Calculated properties

Q: What does GGA-PBEsol give for a neutral vacancy on the Ag sublattice in Rb5AgSb2 (R-3m, #166) (periodic cell with 32 atoms)?
A: The net spin moment of the cell is 0.984 μB and the largest spin moment on one atom is 0.135 μB.

Q: What does MS-PBEl give for a neutral Al vacancy in InAlS2 (Pnma) (32-atom cell)?
A: The net spin moment of the cell is 1.002 μB and the largest spin moment on one atom is 0.111 μB.

Task: estimate the r2SCAN+D3(BJ) result for a Ru atom occupying a Ti lattice site in Ti2Cl3I3 (Amm2, #38) (1/8 substitution) (remark: doubtful: the cells may differ in a second way, such as a distortion that only some of them made, so their differences needn't come from the stated change).
Answer: net spin moment of the cell 2.001 μB and largest spin moment on one atom 1.018 μB

Q: What does r²SCAN give for a Hg atom occupying a Tl lattice site (site 1 of 2) in AcYTl2Se4 (P2/m, #10) (1/8 substitution) (remark: doubtful)?
A: The net spin moment of the cell is 1 μB.

Q: What does rVV10 give for a Rh atom occupying a Ga lattice site (site 1 of 2) in epsilon-GaSe (1/16 substitution) (remark: doubtful)?
A: The net spin moment of the cell is 0.222 μB and the largest spin moment on one atom is 0.132 μB.

Q: What does LDA give for a neutral vacancy on the F sublattice (site 1 of 2) in PbGe2F6 (C2/m, #12) (periodic cell with 36 atoms)?
A: The net spin moment of the cell is 1 μB and the largest spin moment on one atom is 0.116 μB.

Q: What does r2SCAN+rVV10 give for an Ag atom occupying a Pb lattice site in pyrite-type PbO2 (1/8 substitution)?
A: The net spin moment of the cell is 0.969 μB and the largest spin moment on one atom is 0.332 μB.

Q: What does GGA-PBEsol give for a neutral vacancy on the N sublattice (site 2 of 5) in Sr3Ga3N5 (P-1, #2) (periodic cell with 44 atoms)?
A: The net spin moment of the cell is 0.998 μB and the largest spin moment on one atom is 0.067 μB.

Q: What does GGA-PBEsol give for P substituting for O (site 4 of 4) in NbVO5 (Pnma) (1 in 20)?
A: The net spin moment of the cell is 1 μB and the largest spin moment on one atom is 0.388 μB.

Task: estimate the LDA result for a Se atom occupying a P lattice site (site 1 of 8) in Ga3Al3B2P8 (R3m, #160) (1/24 substitution) (remark: doubtful: the k-mesh, or the interpolation on it, may be too coarse).
Answer: net spin moment of the cell 0.244 μB and largest spin moment on one atom 0.013 μB

Q: What does GGA-PBEsol give for a N atom occupying a Se lattice site in AgIn5S4Se4 (P-42m, #111) (1/8 substitution) (remark: doubtful: the cell isn't fully relaxed)?
A: The net spin moment of the cell is 0.322 μB and the largest spin moment on one atom is 0.051 μB.

Q: What does r2SCAN+D4 give for Ag substituting for Cu in Na3Cu2SbO6 (C2/m) (1 in 6) (remark: not the ground state)?
A: The net spin moment of the cell is 4 μB and the largest spin moment on one atom is 0.664 μB.

Task: estimate the vdW-DF-cx result for a B atom occupying a Si lattice site in ilmenite-type ZnSiO3 (1/8 substitution).
Answer: net spin moment of the cell 1 μB and largest spin moment on one atom 0.208 μB

Q: What does r2SCAN+rVV10 give for a Pb atom occupying a Cu lattice site in Cu2CrGaO4 (C2/m, #12) (1/8 substitution) (remark: doubtful)?
A: The net spin moment of the cell is 0.000 μB and the largest spin moment on one atom is 2.542 μB.

Q: What does WC give for a neutral interstitial Li atom in CsCrVCl6 (P312, #149) (periodic cell with 27 atoms)?
A: The net spin moment of the cell is 19 μB and the largest spin moment on one atom is 3.320 μB.

Task: estimate the r²SCAN result for a Fe atom occupying a Zn lattice site in CdZn2O3 (I-4m2, #119) (1/10 substitution) (remark: doubtful: the moment doesn't fit the electron count, so bands are partly filled on this k-mesh).
Answer: net spin moment of the cell 4.889 μB and largest spin moment on one atom 3.825 μB